First-principles data

Crystal & System & Functional & Remark & Shortest Ru–Ru bond length [angstrom] & Length of the longest ruthenium–ruthenium bond [angstrom] & Substrate–adsorbate bond distance d(Ru–O) [angstrom] & Substrate–adsorbate bond distance d(Ru–Al) [angstrom] \\
\hline
adsorbate-free Ru (0001) facet & surface Ru atom (bonded to 9 Ru, and to O and Al of the adsorbate; level with the adsorbate-free surface's top heavy atom) beside intact adsorbed AlMe2(OiPr), coverage 0.99 × 10¹⁴ cm⁻² & r2SCAN+rVV10 & at best metastable, as a reacted form is lower & 2.58 & 2.85 & 2.19 & 2.62 \\